Simulation summary

Task: estimate the PBEsol result for Zn4Sn3GeN8 in P1 (at 15 GPa).
Answer: lowest optical phonon at the zone centre (negative if imaginary) 92.58 cm⁻¹

Task: estimate the PBEsol result for Sn3SSe2 in C2/m, monoclinic.
Answer: volume 25.4 Å³ per atom